Q: What does r2SCAN+rVV10 give for tetragonal Sr10As4O3 [I4/mmm, no. 139]?
A: The volume is 25.7 Å^3/atom.

Task: estimate the r2SCAN result for monoclinic Ti2Ta4Si3C3 [C2/c, no. 15].
Answer: volume 13.3 Å^3/atom

Q: What does r2SCAN give for orthorhombic intermetallic Nb11Mo [Cmmm, no. 65]?
A: The volume is 17.8 Å^3/atom.

Task: estimate the r2SCAN result for monoclinic intermetallic Ba2RhZn [P21/m, no. 11].
Answer: volume 33.1 Å^3/atom